When Ir₂CaBaGe₆ in Amm2 (under 6 GPa) is calculated with r2SCAN meta-GGA, the density of states within about 0.2 eV of the Fermi level is 0.345 states/eV per atom. When ScGeSe3 in Cmc21 (+0.5% biaxial strain in the (010) plane) is calculated with HSE06 hybrid DFT, the density of states within about 0.2 eV of the Fermi level is 0.189 states/eV per atom. When Sn₂Co in I4/mcm (uniaxial strain ε = -1.5% along [110]) is calculated with DFT (PBEsol), the density of states within about 0.2 eV of the Fermi level is 0.490 states/eV per atom, the energy relative to the unstrained cell is 2.532 meV/atom and the uniaxial stress, positive in tension is -2.960 GPa. We ran vdW-DF2 on ordered MoSe₀.₅Te₁.₅ in Pm (uniaxial strain ε = -3% along [100]) and found that its density of states within about 0.2 eV of the Fermi level is 0.223 states/eV per atom, its energy relative to the unstrained cell is 7.966 meV/atom and its uniaxial stress, positive in tension is -2.955 GPa.